IrO(MeCp) adsorbed on Ir(211) by rev-vdW-DF2 => shortest adsorbate-surface Ir-Ir bond length 2.56 Å, shortest C–Ir bond length between adsorbate and surface 2.19 Å, shortest O–Ir bond length between adsorbate and surface 2.04 Å, longest C-C bond length in the adsorbate 1.50 Å, Ir–C bond distance in the adsorbate 2.12 Å, Ir–O bond distance in the adsorbate 1.89 Å